DFT results

The reaction In-O + NH3 → In-NH2 + H-O of one molecule with one In-O bond in a-In$_{2}$O$_{3}$ (single representative site, r(In–O) = 2.16 Å, 6 O on the attacked In, 4 In on the leaving O, angles to the bond 100°/110°/127°) was studied in r²SCAN+rVV10 (remark: barely checked against measurements; a learned potential made the glass; other bonds change too; probably about 0.2 eV too low, to judge by coupled cluster on molecules; the search is unsure in glasses with a metal), where its transition-state energy (relative to the free gas and the empty glass) equals 2.60 eV.
Within r²SCAN+rVV10//rev-vdW-DF2, SiH$_{2}$I$_{2}$/Si-terminated TaSi$_{2}$(10$\bar{1}$2) with an Cl precoverage of 9.2 nm⁻² (cell cross-section 1.53 nm^2) (remark: the same calculation in rev-vdW-DF2 missed its lab check on clean surfaces; the surface itself rearranges; the layer rearranges into a lower form than its reference; it may split as it lands; an adsorbed state may be short-lived; may include a further rebuilding of the surface; the layer is metastable; it binds differently on the clean surface) is found to have a change in adsorption energy from the clean surface (positive if weaker) of 0.78 eV.
Within r²SCAN on r²SCAN+rVV10 geometries, a surface Cu atom (bonded to 8 Cu, and to N and Si of the adsorbate; level with the adsorbate-free surface's top heavy atom) beside reacted trisilylamine (split into H8NSi3 (on Cu) and H (on Cu)) on clean (100) surface of copper (coverage = 0.99/nm2) (remark: other products may be lower) is found to have a Bader charge of Cu (ground state) of 0.08 e and a Bader charge of Cu (with the core hole, counting its charge) of 0.59 e.
Within r²SCAN-D4//ωB97X-D3(BJ), the gas-phase dissociation NbCl4(OiPr) → NbCl4 + OiPr (remark: not checked against measurements) is found to have a bond dissociation energy at 0 K of 3.43 eV.
A Ga–Ge defect pair (GaAl–GeAl) in wurtzite AlN (charge 0, spin 1/2, about Cs symmetry, nucleus: Ge with 4 N at 1.96 to 1.99 Å, part of the defect and with the most spin) was studied in HSE06 (remark: this charge is never the stable one; the isotropic part lacks core polarization), where its isotropic ⁷³Ge hyperfine coupling a equals -549 MHz and its axial ⁷³Ge hyperfine coupling b (A∥ = a + 2b) equals -8.58 MHz.
Within r²SCAN on HSE06 geometries, Co on La's site in hexagonal La2O3 in P-3m1 (charge 0, spin 2, about Cs symmetry, nucleus: La with 7 O at 2.33 to 2.76 Å, 3.34 Å from the atom with the most spin, mean of 2 alike) (remark: hardly checked against measurements for such a metal; the isotropic part lacks core polarization) is found to have an isotropic ¹³⁹La hyperfine coupling a of 7.84 MHz and an axial ¹³⁹La hyperfine coupling b (A∥ = a + 2b) of 1.27 MHz.
NiCl on the Ni-terminated (100) surface of δ-Ni$_{2}$Si (axes b < a < c) bearing 5.7 I atoms per nm² (cell cross-section 1.05 nm^2) was studied in r²SCAN+rVV10//rev-vdW-DF2 (remark: the same calculation in rev-vdW-DF2 missed its lab check on clean surfaces), where its formation energy (against Ni(s), HCl(g) and H2(g)) equals -1.65 eV and its change in adsorption energy from the clean surface (positive if weaker) equals -0.20 eV.
Within optB88-vdW//rev-vdW-DF2, the reaction Mo((CH3)3CN)2Cl2* → Mo(CH3C(CH2)(CH3)N)((CH3)3CN)Cl2* + H* on Mo(110) precovered with 9.1 CO per nm² (cell cross-section 1.75 nm^2) (remark: the same calculation in rev-vdW-DF2 missed its lab check on clean surfaces' barriers; the surface itself rearranges; the layer rearranges into a higher form than its reference, and a lower one may exist; it may split as it lands; a ligand has nearly left the adsorbed molecule) is found to have an activation barrier from the adsorbed reactant of 0.99 eV.